A15 V3Pd (space group Pm-3n), Sn_V center, 1 in 24 | HSE06 | density of states within about 0.4 eV of the Fermi level: 0.757 states/eV per atom
Hf5Rh4Cu (space group P4/mmm), neutral Cu vacancy, 40-atom cell | PBEsol | density of states within about 0.4 eV of the Fermi level: 0.825 states/eV per atom
Ag2Cu2O3 (space group Fddd), As_O center (next to 4 Cu), 1 in 12 | r²SCAN | density of states within about 0.4 eV of the Fermi level: 0.185 states/eV per atom | spin polarisation near the Fermi level: -38.84 % | net spin moment of the cell: 3 μB | largest spin moment on one atom: 0.552 μB
TaSn2Se6, Va_Se[0] center (next to 3 Sn) in a sheet, 27-atom cell | r²SCAN | density of states within about 0.4 eV of the Fermi level: 0.212 states/eV per atom
Sc2Ni3Si (space group P63/mmc), neutral Sc vacancy, 36-atom cell | SOGGA11 | density of states within about 0.4 eV of the Fermi level: 0.620 states/eV per atom
TiPdTe4 (space group P-3m1) | mBEEF | density of states within about 0.4 eV of the Fermi level: 0.584 states/eV per atom
Sc3Pt2Zn9 (space group C2/m) | BEEF-vdW | density of states within about 0.4 eV of the Fermi level: 0.504 states/eV per atom
Ti5TaAl6 (space group Cmmm), neutral Al-on-Ti antisite (next to 8 Al, 1 Ta and 3 Ti), 36-atom cell | HSE06 | density of states within about 0.4 eV of the Fermi level: 0.498 states/eV per atom
Y2IrGa3 (space group P63/mmc), Ge substituting for Ga, 1 in 18 | BLYP | density of states within about 0.4 eV of the Fermi level: 0.616 states/eV per atom
Mo2CrRuN4 (space group P3m1) | LDA | density of states within about 0.4 eV of the Fermi level: 0.639 states/eV per atom
AgMnTiS4 (space group Imma), S_Ag[0] center, 28-atom cell | PBEsol | density of states within about 0.4 eV of the Fermi level: 0.438 states/eV per atom | spin polarisation near the Fermi level: 7.91 % | net spin moment of the cell: 0.584 μB | largest spin moment on one atom: 2.945 μB
La5Ti2O12 (space group C2/m) | r²SCAN | density of states within about 0.4 eV of the Fermi level: 0.758 states/eV per atom